Computed values

According to r2SCAN, Ti8PdAu3 in P4/mmm has a ρλ along the worst axis of 27.4 ×10⁻¹⁶ Ω m². According to r2SCAN, ZrRhGe₂ in Pbam has a ρλ along the worst axis of 39.7 ×10⁻¹⁶ Ω m².